DFT results

## Mo2O2(PO4)(P2O7) in No. 9
r2SCAN+U results
electron density-of-states effective mass: 13 m0
conduction band effective density of states Nc at 300 K: 1.1e+21 cm^-3
spacing of the two lowest conduction bands in the spin channel of the CBM: 0.00 eV
spin splitting between the conduction band edges: 0.07 eV
effective mass of a hole (m*h): 15 m0
valence band DOS mass: 7.7 m0

## CuNi2(SeO3)2Cl2 in No. 12
r2SCAN+U+rVV10 results
effective hole mass parallel to b: 0.96 m0
c-axis hole effective mass: 3.9 m0

## BiOAt in No. 129
r2SCAN+rVV10 results
in-plane electron effective mass m*ab: 0.15 m0
electron effective mass along the c axis: 3.1 m0

## CaNiGe3 in No. 65
r2SCAN results
ΔEf: -0.46 eV atom⁻¹

## Sr4SiP4 in No. 137
r2SCAN+rVV10 results
bulk elastic modulus: 53 GPa

## Cs4AgAu3 in Pmm2
r2SCAN results
volume-normalised absorption cross-section of a small spherical particle in water over 400–700 nm: 15 μm²/μm³
volume-normalised absorption cross-section of a small spherical particle in water over 700–1350 nm: 4.7 μm²/μm³

## PdSn in No. 62
r2SCAN results
elastic stiffness C11: 155 GPa
elastic stiffness C12: 115 GPa
elastic stiffness C13: 88.0 GPa
elastic stiffness C22: 141 GPa
elastic stiffness C23: 86.8 GPa
elastic stiffness C33: 119 GPa

## FrAl2F7 in No. 10
r2SCAN shifted to the HSE06 gap + spin-orbit coupling results
static refractive index n(0): 1.43
high-frequency relative permittivity: 2.04
index of refraction n for 589 nm light: 1.43
static electronic birefringence: 0.022
birefringence Δn at 589 nm: 0.023
Abbe number Vd: 100